Within HSE06@PBE, Ge₄N₄OS [Cm] (under biaxial strain of -1% in the (001) plane) is found to have a calculated smallest direct gap of 4.309 eV.

Within r2SCAN, zinc silicate phase II is found to have a calculated smallest direct gap of 3.492 eV. As measured, Zn2SiO4 (willemite, R-3) has a band gap of 5.4 eV.

Within revPBE, Al3PAs2 [P3m1] (+2.4% biaxial strain in the (0001) plane, other dimensions held) is found to have a calculated smallest direct gap of 1.832 eV.

AlRbPBr [Cc] (under biaxial strain of +0.5% in the (100) plane) was studied in HSE06, where its calculated smallest direct gap equals 2.886 eV.